First-principles data

When SnHgPbMgTe<sub>4</sub> (P2/m) is calculated with r2SCAN meta-GGA, the mean distance between the mercury site and the 6 closest atoms is 3.067 angstrom.
When Hg<sub>2</sub>Pb<sub>4</sub>Se<sub>3</sub>Te<sub>3</sub> (Cm) is calculated with DFT (PBEsol), the mean distance between the mercury site and the 6 closest atoms is 2.963 angstrom.
When HgSn<sub>5</sub>Se<sub>6</sub> (C2/m) is calculated with r2SCAN meta-GGA, the mean distance between the mercury site and the 6 closest atoms is 3.000 angstrom.
We ran r2SCAN meta-GGA on SnHgPb<sub>2</sub>Se<sub>4</sub> (P2/m) and found that its mean distance between the mercury site and the 6 closest atoms is 2.950 angstrom.
When HgPb<sub>5</sub>Se<sub>6</sub> (C2/m) is calculated with HSE06 hybrid DFT, the mean distance between the mercury site and the 6 closest atoms is 2.941 angstrom.